First-principles data

DFT-PBEsol run on wurtzite AlN with O on 6.25% of the anion sites and compensating vacancies on 2.08% of the cation sites, (0001) film at -1% biaxial strain, Al47N45O3 cell, uniform polarization reversal through the layered hexagonal structure (remark: the same calculation in r2SCAN+rVV10 missed its lab check; real films switch at far lower fields) finished: intrinsic coercive field from the maximum slope of the switching path, forward = 39.6 MV/cm, backward-switching intrinsic Ec, from the steepest gradient of the energy–polarization path = 39.6 MV/cm
DFT-r2SCAN run on Mg and Ti co-doped wurtzite GaN (8.33% and 8.33% of cation sites, respectively), 0% biaxially strained (0001) film, disorder represented by a single Ga40Mg4Ti4N48 SQS, concerted polarization flip through the flat-layered hexagonal structure (remark: the same calculation in r2SCAN+rVV10 missed its lab check; real films switch at far lower fields) finished: intrinsic coercive field from the maximum slope of the switching path, forward = 36.3 MV/cm, backward-switching intrinsic Ec, from the steepest gradient of the energy–polarization path = 34.6 MV/cm
r2SCAN+rVV10 run on polar orthorhombic (Pca21) ZrO2 with N on 3.12% of the anion sites and compensating vacancies on 1.56% of the O sites, (111) thin film, ε_biaxial = +2%, Zr32O61N2 supercell, coherent switching via Pbcm with oxygen passing through the cation layers (remark: this method missed its lab check; real films switch at far lower fields) finished: intrinsic coercive field from the maximum slope of the switching path, forward = 15.6 MV/cm, backward-switching intrinsic Ec, from the steepest gradient of the energy–polarization path = 14.5 MV/cm
DFT-r2SCAN run on polar orthorhombic (Pca21) HfO2 with Al on 12.5% of the cation sites and compensating vacancies on 3.12% of the O sites, (001) film at 0% biaxial strain, one quasi-random Hf28Al4O62 cell, uniform polarization reversal with the polar and spacer layers swapping roles (remark: the same calculation in r2SCAN+rVV10 missed its lab check; a more distorted form of the stress-free polar phase is lower; real films switch at far lower fields) finished: intrinsic coercive field from the maximum slope of the switching path, forward = 5.0 MV/cm, backward-switching intrinsic Ec, from the steepest gradient of the energy–polarization path = 6.5 MV/cm
DFT-PBEsol run on polar o-HfO2 co-doped on the cation sublattice with Sc (6.25%) and V (6.25%), zero external stress, one special quasi-random Hf28Sc2V2O64 cell, domain-wall-free switching with interchange of the spacer and polar layers (remark: the same calculation in r2SCAN+rVV10 missed its lab check; another path to the same state is lower; real films switch at far lower fields) finished: intrinsic coercive field from the maximum slope of the switching path, forward = 11.6 MV/cm, backward-switching intrinsic Ec, from the steepest gradient of the energy–polarization path = 11.1 MV/cm
DFT-r2SCAN run on calcium-doped HfO2 in the polar Pca2_1 phase, Ca on 6.25% of cation sites with compensating V_O on 3.12% of O sites, uniform switching through the tetragonal structure, (111) film, ε_biax = -2%, one quasirandom Hf30Ca2O62 cell (remark: the same calculation in r2SCAN+rVV10 missed its lab check; the tetragonal structure is distorted; real films switch at far lower fields) finished: intrinsic coercive field from the maximum slope of the switching path, forward = 9.6 MV/cm, backward-switching intrinsic Ec, from the steepest gradient of the energy–polarization path = 14.7 MV/cm
DFT (LDA) run on polar orthorhombic (Pca21) HfO2 with N on 3.12% of the anion sites and compensating vacancies on 1.56% of the O sites, (111)-oriented film under -2% in-plane biaxial strain, Hf32O61N2 cell, homogeneous switching through the tetragonal structure (remark: the same calculation in r2SCAN+rVV10 missed its lab check; the tetragonal structure is distorted; real films switch at far lower fields) finished: intrinsic coercive field from the maximum slope of the switching path, forward = 13.8 MV/cm, backward-switching intrinsic Ec, from the steepest gradient of the energy–polarization path = 9.2 MV/cm
DFT-r2SCAN run on polar o-Hf0.5Zr0.5O2 co-doped on the cation sublattice with Y (6.25%) and Ta (6.25%), film orientation (001), biaxial strain -2%, one Hf14Zr14Y2Ta2O64 SQS, switching path: uniform, via Pbcm, oxygen through the cation planes (remark: the same calculation in r2SCAN+rVV10 missed its lab check; real films switch at far lower fields) finished: intrinsic coercive field from the maximum slope of the switching path, forward = 19.2 MV/cm, backward-switching intrinsic Ec, from the steepest gradient of the energy–polarization path = 19.4 MV/cm
r2SCAN+rVV10 run on polar Pca2₁ orthorhombic ZrO2, (101) thin film, -2% biaxial misfit strain, collective polarization reversal with O²⁻ moving across the cation layers, via space group Pbcm (remark: this method missed its lab check; real films switch at far lower fields) finished: intrinsic coercive field from the maximum slope of the switching path, forward = 12.0 MV/cm, backward-switching intrinsic Ec, from the steepest gradient of the energy–polarization path = 12.0 MV/cm
DFT-PBEsol run on magnesium-doped Hf0.25Zr0.75O2 in the polar Pca2_1 phase, Mg on 6.25% of cation sites with compensating V_O on 3.12% of O sites, fully relaxed, one Zr23Hf7Mg2O62 SQS, uniform switching through the tetragonal P4_2/nmc structure (remark: the same calculation in r2SCAN+rVV10 missed its lab check; real films switch at far lower fields) finished: intrinsic coercive field from the maximum slope of the switching path, forward = 7.7 MV/cm, backward-switching intrinsic Ec, from the steepest gradient of the energy–polarization path = 6.0 MV/cm
DFT (LDA) run on polar orthorhombic (Pca21) Hf0.25Zr0.75O2 with La on 6.25% of the cation sites and compensating vacancies on 1.56% of the O sites, stress-free, one quasi-random Zr23Hf7La2O63 cell, uniform polarization reversal through the tetragonal structure (remark: the same calculation in r2SCAN+rVV10 missed its lab check; real films switch at far lower fields) finished: intrinsic coercive field from the maximum slope of the switching path, forward = 10.0 MV/cm, backward-switching intrinsic Ec, from the steepest gradient of the energy–polarization path = 5.7 MV/cm
DFT-PBEsol run on polar orthorhombic (Pca21) HfO2 with Sr on 3.12% of the cation sites and Mo on 3.12% of the cation sites, stress-free, one quasi-random Hf30SrMoO64 cell, uniform polarization reversal through the tetragonal structure (remark: the same calculation in r2SCAN+rVV10 missed its lab check; real films switch at far lower fields) finished: intrinsic coercive field from the maximum slope of the switching path, forward = 13.4 MV/cm, backward-switching intrinsic Ec, from the steepest gradient of the energy–polarization path = 12.2 MV/cm
DFT-PBEsol run on lutetium-doped HfO2 in the polar Pca2_1 phase, Lu on 6.25% of cation sites with compensating V_O on 1.56% of O sites, film orientation (001), biaxial strain -2%, one Hf30Lu2O63 SQS, switching path: uniform, via Pbcm, oxygen through the cation planes (remark: the same calculation in r2SCAN+rVV10 missed its lab check; real films switch at far lower fields) finished: intrinsic coercive field from the maximum slope of the switching path, forward = 20.9 MV/cm, backward-switching intrinsic Ec, from the steepest gradient of the energy–polarization path = 21.1 MV/cm
r2SCAN+rVV10 run on polar orthorhombic (Pca21) ZrO2 with Zn on 3.12% of the cation sites and compensating vacancies on 1.56% of the O sites, (111) film at +2% biaxial strain, one quasi-random Zr31ZnO63 cell, uniform polarization reversal with oxygen crossing the cation planes, through Pbcm (remark: this method missed its lab check; real films switch at far lower fields) finished: intrinsic coercive field from the maximum slope of the switching path, forward = 14.5 MV/cm, backward-switching intrinsic Ec, from the steepest gradient of the energy–polarization path = 13.6 MV/cm
DFT-PBEsol run on magnesium-doped ZrO2 in the polar Pca2_1 phase, Mg on 6.25% of cation sites with compensating V_O on 3.12% of O sites, uniform switching through the tetragonal structure, (111) film, ε_biax = 0%, one quasirandom Zr30Mg2O62 cell (remark: the same calculation in r2SCAN+rVV10 missed its lab check; the tetragonal structure is distorted; real films switch at far lower fields) finished: intrinsic coercive field from the maximum slope of the switching path, forward = 6.8 MV/cm, backward-switching intrinsic Ec, from the steepest gradient of the energy–polarization path = 5.8 MV/cm
DFT (LDA) run on Pca2_1 HfO2:(Y,Ti) with 12.5% Y and 6.25% Ti on the cation sublattice and 3.12% charge-compensating V_O on the O sublattice, fully relaxed, one Hf26Y4Ti2O62 SQS, uniform shift-across (SA) switching path through Pbcm, O passing through the cation planes (remark: the same calculation in r2SCAN+rVV10 missed its lab check; the polar phase is strongly distorted; real films switch at far lower fields) finished: intrinsic coercive field from the maximum slope of the switching path, forward = 17.6 MV/cm, backward-switching intrinsic Ec, from the steepest gradient of the energy–polarization path = 27.2 MV/cm